When Zn2TeS (space group P-4m2) is calculated with MACE-MPA-0 (machine-learned potential), the energy of mixing from ZnTe and ZnS in the F-43m structure is 66.35 meV/atom.